Calculations on PdNiP in P6̄2m, no. 189 with DFT-r2SCAN yield a maximum phonon energy of 45 meV.
Calculations on Nb5N6 in P63/mcm with DFT-r2SCAN yield a maximum phonon energy of 84 meV.
Calculations on trigonal strontium digermanide with DFT-r2SCAN yield a maximum phonon energy of 28 meV.
With PBEsol with spin–orbit coupling, we obtain for Ti₂HfO in Cmmm, no. 65 a maximum phonon energy of 70 meV.